First-principles data

With r²SCAN, we obtain for CdSO4·H2O (P21/c) (at 300 K) an upper cut-off frequency enclosing 50% of the integrated spectral thermal conductivity κ(ω) of 38 cm-1 and an upper cut-off frequency enclosing 90% of the integrated spectral thermal conductivity κ(ω) of 88 cm-1.
Calculations on YCuOSe (P4/nmm) with r²SCAN yield an ε∞ of 7.00, an ε_ionic of 12.0, a n of 2.65, a birefringence of 0.206, a sub-bandgap reflectance of 0.204 and an electronic polarizability of 10.4 Å³ per formula unit.
With r2SCAN+U, we obtain for Ba2MnPtO6 (barium manganese platinum oxide) (P-3m1) (remark: has imaginary modes; without LO-TO splitting) a highest phonon wavenumber at q = 0 (without LO–TO splitting) of 636 cm-1.
With r²SCAN, we obtain for MgIn2TiO6 (magnesium indium titanium oxide) (R3) (T = 600 K) an a-axis phonon thermal conductivity κph of 4.0 W/(m·K), a lattice thermal conductivity along the b axis of 4.0 W/(m·K) and a κ_lat (c axis) of 3.8 W/(m·K).
With r²SCAN, we obtain for AgGaAl4S8 (silver gallium aluminum sulfide) (P-42m) a k²_max (thickness-shear mode) of 1.1 %, a maximum effective transverse piezoelectric stress constant of a clamped thin film of 0.17 C/m² and a maximum harvesting FOM (e31,f)²/(ε_0ε_r) of 0.5 GPa.
With r2SCAN+U, we obtain for NiBO3 (R-3c) (remark: has imaginary modes) a most negative phonon frequency of -270 cm-1.
With HSE06 + SOC, we obtain for Y3BiO3 (yttrium bismuth oxide) (C2/m) a S_undoped(600 K) of 542 uV/K and a S_undoped(900 K) of 394 uV/K.
With r²SCAN, we obtain for Sr2ScF7 (strontium scandium fluoride) (P21/c) a √⟨u_a²⟩ of F at 298 K of 0.116 angstrom, a √⟨u_b²⟩ of F at 298 K of 0.106 angstrom and a root mean square atomic displacement (F, ∥ c, 298 K) of 0.104 angstrom.